First-principles data

DFT-PBEsol run on ClN2Sr2 (C2/c, No. 15) finished: elastic Debye temperature = 304.4 K
DFT-PBEsol run on AuGa2AlSb4 (C2/m) finished: density of states within about 0.2 eV of the Fermi level = 0.484 states/eV per atom, shear modulus (Hill average) = 13.16 GPa, Young's modulus (Hill average) = 36.89 GPa, Poisson's ratio (Hill average) = 0.401, longitudinal speed of sound in a polycrystal = 3.261 km/s, transverse speed of sound in a polycrystal = 1.324 km/s
DFT (LDA) run on A15 Mo3Sn (Pm-3n) finished: volume = 15.9 Å³/atom
HISS run on Cd3ZnSe4 (P3m1) finished: theoretical band gap = 2.04 eV
DFT (LDA) run on BePbS4Zn2 (I-42m, No. 121) finished: hole mass (harmonic mean over directions) = 0.489 m_e
PET-OMat-S (machine-learned potential) run on GaHf2P (Cmcm, No. 63) finished: shear modulus (Hill average) = 66.34 GPa, Young's modulus (Hill average) = 170.1 GPa, Poisson's ratio (Hill average) = 0.282, longitudinal speed of sound in a polycrystal = 4.596 km/s, transverse speed of sound in a polycrystal = 2.534 km/s, elastic Debye temperature = 318.5 K
DFT (LDA) run on defect chalcopyrite manganese gallium selenide finished: net moment = 0.71 μB/atom
PET-OMAD-S (machine-learned potential) run on GaHfZnZr (I-4m2, No. 119) finished: elastic constant C44 = 81.75 GPa, Poisson's ratio (Hill average) = 0.311, longitudinal speed of sound in a polycrystal = 4.306 km/s, transverse speed of sound in a polycrystal = 2.255 km/s, elastic Debye temperature = 288.0 K
DFT-r2SCAN run on Au2Rb2Te4Th (C2/m, No. 12) finished: energy of formation = -1.04 eV/atom
PET-OMat-S (machine-learned potential) run on Ca2La4NOPb2 (I4/mmm, No. 139), fixed Ca2La4Sn2ON cell (remark: without LO-TO splitting) finished: top optical phonon = 334 cm-1
SevenNet-0 (machine-learned potential) run on BeGeHgSe4 (I-4, No. 82) finished: lowest optical phonon at the zone centre (negative if imaginary) = 48.56 cm⁻¹
MS-PBEl run on CuInGeO4 (I-4) finished: density of states within about 0.2 eV of the Fermi level = 0.634 states/eV per atom
HSE12s+SOC run on CGeSi (P3m1, No. 156) finished: theoretical band gap = 0.00 eV
PET-OMat-S (machine-learned potential) run on AlGaIn3N5 (R3m, No. 160) finished: lowest optical phonon at the zone centre (negative if imaginary) = 57.90 cm⁻¹
DFT-PBEsol run on MgPbSn2Te4 (P2/m), +4.5% biaxial strain in the (001) plane, other dimensions held finished: lowest optical phonon at the zone centre (negative if imaginary) = -39.53 cm⁻¹
OFR2 run on Al3MoRhRu3 (Amm2, No. 38) finished: density of states within about 0.2 eV of the Fermi level = 0.239 states/eV per atom